Calculated properties

Calculations on BH2 adsorbed on Ru(0001) precovered with 1.3 hfac per nm² (1.59 nm² cell, hfac: hexafluoroacetylacetonate) with optB88-vdW//rev-vdW-DF2 (remark: the same calculation in rev-vdW-DF2 missed its lab check on clean surfaces; the clean surface's cell may differ in width) yield a change in adsorption energy from the clean surface (positive if weaker) of -0.05 eV.

With RPBE//rev-vdW-DF2, we obtain for Mo(CH2CHCH2)Cp(CO)2 adsorbed on Mo(110) precovered with 9.1 NH per nm² (slab cell with a surface area of 1.75 nm²) (remark: the same calculation in rev-vdW-DF2 missed its lab check on clean surfaces; it may split as it lands; the layer has a lower arrangement that the search missed) a change in adsorption energy from the clean surface (positive if weaker) of 2.88 eV.

Calculations on RhCl(CO)2 on B-precovered Rh(211) (10.3 B/nm²) (slab cell with a surface area of 1.07 nm²) with rev-vdW-DF2 (remark: this method missed its lab check on clean surfaces; it may split as it lands; an adsorbed state may be short-lived) yield a change in adsorption energy from the clean surface (positive if weaker) of 0.34 eV.